r2SCAN-D4//ωB97X-D3(BJ) run on dissociative electron ionisation of an isolated PS2 molecule into PS⁺, atomic sulfur and 2 outgoing electrons (remark: not checked against measurements) finished: thermochemical threshold energy at 0 K = 11.63 eV
CCSD(T)//ωB97X-D3(BJ) run on electron-impact ion-pair formation from gas-phase SiClI2 giving SiClI⁺ and I⁻ (remark: not checked against measurements) finished: thermochemical threshold energy at 0 K = 7.54 eV
r2SCAN-D4//ωB97X-D3(BJ) run on reaction TeO2F(g) + e⁻ → TeOF(g) + O⁻(g) (remark: not checked against measurements) finished: thermochemical threshold energy at 0 K = 1.18 eV
B2GP-PLYP-D3(BJ)//ωB97X-D3(BJ) run on gas-phase formation of a rearranged NiPr2⁺ ion via e⁻ + AlH(NiPr2) → AlH + NiPr2⁺ + 2e⁻ (remark: not checked against measurements) finished: thermochemical threshold energy at 0 K = 7.54 eV
r2SCAN-D4//ωB97X-D3(BJ) run on reaction InH3(NH3)(g) + e⁻ → InH2(NH3)(g) + H⁻(g) (remark: not checked against measurements) finished: thermochemical threshold energy at 0 K = 2.38 eV
ωB97M-V//ωB97X-D3(BJ) run on gas-phase dissociative electron attachment e⁻ + RhCp(CO)(PMe3) → Rh(CO)(PMe3) + Cp⁻ (remark: not checked against measurements) finished: thermochemical threshold energy at 0 K = 1.82 eV
PBE0-D3(BJ)//ωB97X-D3(BJ) run on gas-phase dissociative ionization e⁻ + MgCpBr → MgCp⁺ + Br + 2 e⁻ (remark: not checked against measurements) finished: thermochemical threshold energy at 0 K = 10.82 eV
PBE0-D3(BJ)//ωB97X-D3(BJ) run on gas-phase ion-pair formation e⁻ + SeCl(OiPr) → Se(OiPr)⁺ + Cl⁻ + e⁻ (remark: not checked against measurements) finished: thermochemical threshold energy at 0 K = 7.48 eV